Calculated properties

formula & space group & method & isochoric specific heat capacity (298 K) [J/g·K] \\
\hline
trigonal Bi4GeTe6S & P-3m1 & r²SCAN+rVV10 & 0.172 \\
monoclinic B4TeO8 & C2/c & r2SCAN & 0.561 \\